Simulation summary

Co2PtNi (Amm2), -4.5% biaxial strain in the (100) plane by PBEsol => largest spin moment on one atom 1.796 μB, energy relative to the unstrained cell 82.41 meV/atom
MnCrAl6 (P4/mmm, tetragonal) by PBEsol => density 4.013 g/cm³, mean distance to the nearest neighbour 2.651 Å, lattice constant a 3.750 Å, lattice constant c 7.913 Å, mean distance from the Mn site to its 12 nearest neighbours 2.698 Å
TiFeO3 (R-3c, rhombohedral) by AM05 (remark: not the ground state) => calculated band gap 0.00 eV
Ba2CuO2F (R-3m) by SevenNet-0 (machine-learned potential) (remark: without LO-TO splitting) => top optical phonon 626 cm-1
Fe3Ni5 (P4/mmm, tetragonal) by PET-OMat-S (machine-learned potential) => elastic constant C44 121.2 GPa, Poisson's ratio (Hill average) 0.285, longitudinal speed of sound in a polycrystal 5.668 km/s, transverse speed of sound in a polycrystal 3.110 km/s, elastic Debye temperature 463.1 K
CsLaSi2O6 (P4/mmm, tetragonal) by HSE06 => calculated band gap 2.97 eV
NaLaTi2O6 (P4/mmm, tetragonal), at 2.5 GPa by r²SCAN => lattice constant a 3.850 Å, lattice constant c 7.796 Å, density 5.082 g/cm³, mean distance to the nearest neighbour 2.075 Å, shortest distance from Na to its first shell of neighbours 2.722 Å, longest distance from Na to its first shell of neighbours 2.829 Å
Hf3Co6B3Si2Ge (Fmm2) by LDA+SOC => volume 11.2 Å³/atom